{"formula": "VNi", "sg": "P4/nmm", "xc": "PET-OMat-S (machine-learned potential)", "lowest zone-centre optic mode frequency (negative when imaginary) [cm⁻¹]": 184.8}
{"formula": "LaY2Ni4Zn2", "sg": "C2/m", "xc": "PBEsol", "lowest zone-centre optic mode frequency (negative when imaginary) [cm⁻¹]": 69.29}